{"compound": "orthorhombic K2P3", "space_group": "Fddd", "system": "V_{K}× (10-fold site), 40-atom supercell, K-rich conditions", "method": "r2SCAN+D4", "E_form [eV]": 2.35}
{"compound": "tetragonal Bi8Ni3Ca4", "space_group": "P-4m2", "system": "V_{Ni}× (site 3 of 3), 30 atoms per supercell, pure elements as reference", "method": "BEEF-vdW", "remark": "doubtful: it includes the strain energy of another functional's geometry", "E_form [eV]": 0.32}
{"compound": "cubic W4NbZr", "space_group": "F-43m", "system": "Nb_{W}×, 24 atoms per supercell, pure elements as reference", "method": "DFT (PBEsol)", "E_form [eV]": 0.03}
{"compound": "rhombohedral ordered In0.375Al0.625P0.125As0.875", "space_group": "R3m", "system": "V_{Al}× (site 5 of 5), 48 atoms per supercell, pure elements as reference", "method": "HSE06 hybrid DFT", "remark": "doubtful: it includes the strain energy of another functional's geometry", "E_form [eV]": 4.92}
{"compound": "orthorhombic In2Au4Pd", "space_group": "Cmmm", "system": "V_{Au}× (site 1 of 2), 28 atoms per supercell, pure elements as reference", "method": "MACE-MPA-0 (machine-learned potential)", "E_form [eV]": 0.59}
{"compound": "tetragonal Al2Cu4TiSc", "space_group": "P4/mmm", "system": "Cu_{Al}× (8-fold site), 32 atoms per supercell, pure elements as reference", "method": "r2SCAN meta-GGA", "E_form [eV]": 1.02}
{"compound": "trigonal SnGeSiO6", "space_group": "P312", "system": "Li_{i}×, 27 atoms per supercell, pure elements as reference", "method": "DFT (PBEsol)", "E_form [eV]": -0.40}
{"compound": "hexagonal Al3CoMg2", "space_group": "P63/mmc", "system": "V_{Mg}×, 36 atoms per supercell, pure elements as reference", "method": "r2SCAN+rVV10", "E_form [eV]": 1.86}
{"compound": "monoclinic W2Ta5Ti5", "space_group": "C2/m", "system": "W_{Ta}× (site 3 of 3), 36 atoms per supercell, pure elements as reference", "method": "HSE06 hybrid DFT", "remark": "doubtful: it includes the strain energy of another functional's geometry", "E_form [eV]": -0.27}
{"compound": "ScCu9In2", "space_group": "C2/m", "system": "neutral H interstitial, 36-atom cell, from the pure elements", "method": "r2SCAN meta-GGA", "remark": "doubtful: a label or description may not fit the structure that was computed", "E_form [eV]": 0.12}
{"compound": "tetragonal ordered Hf0.6Ti0.4N", "space_group": "I4/mmm", "system": "V_{Hf}× (site 2 of 2), 50 atoms per supercell, pure elements as reference", "method": "r2SCAN meta-GGA", "E_form [eV]": 1.90}
{"compound": "tetragonal AlRh3La2Si4", "space_group": "P-4m2", "system": "V_{Rh}× (5-fold site), 30 atoms per supercell, pure elements as reference", "method": "rev-vdW-DF2", "remark": "doubtful: it includes the strain energy of another functional's geometry", "E_form [eV]": 2.24}
{"compound": "tetragonal V5TiSb2", "space_group": "P-4m2", "system": "v_{V}× (site 1 of 2), 32 atoms per supercell, pure elements as reference", "method": "HSE06 hybrid DFT", "remark": "doubtful: it includes the strain energy of another functional's geometry", "E_form [eV]": 1.90}
{"compound": "monoclinic ordered In0.75Ga0.25Se0.25S0.75", "space_group": "Pm", "system": "V_{In}× (next to 1 In, 2 S and 1 Se), 32 atoms per supercell, pure elements as reference", "method": "r2SCAN+D3(BJ)-ATM", "remark": "doubtful: it relaxed to a cell whose proportions differ from the given one's by over 8%", "E_form [eV]": 3.94}
{"compound": "tetragonal Sn3AlAu4Sr2", "space_group": "P-4m2", "system": "V_{Sr}×, 30 atoms per supercell, pure elements as reference", "method": "WC", "remark": "doubtful: it includes the strain energy of another functional's geometry", "E_form [eV]": 3.91}
{"compound": "trigonal Pb2MgSe3", "space_group": "P-3m1", "system": "Pb_{Se}× (site 4 of 4), 48 atoms per supercell, pure elements as reference", "method": "HSE06 hybrid DFT", "remark": "doubtful: it includes the strain energy of another functional's geometry", "E_form [eV]": 4.10}